Computed values

| Formula | System | Method | Remark | Electron-impact ionization rate constant (Maxwellian EEDF, T_e = 2 eV) [m³/s] | Electron-impact ionization rate constant (Maxwellian EEDF, T_e = 3 eV) [m³/s] | Electron-impact ionization rate constant (Maxwellian EEDF, T_e = 5 eV) [m³/s] | Electron-impact ionization rate constant (Maxwellian EEDF, T_e = 10 eV) [m³/s] |
|---|---|---|---|---|---|---|---|
| gaseous GaEt2 | name: diethylgallium | binary-encounter-Bethe (BEB) theory on Hartree-Fock orbitals with an ωB97M-V threshold | not checked against measurements | 8.7e-16 | 4.6e-15 | 2.4e-14 | 1.1e-13 |
| gaseous W(O)Me | name: methyloxotungsten | binary-encounter-Bethe (BEB) theory on Hartree-Fock orbitals with an ωB97M-V threshold | not checked against measurements; Hartree-Fock's electronic state may differ from DFT's | 3.5e-16 | 2.4e-15 | 1.4e-14 | 6.7e-14 |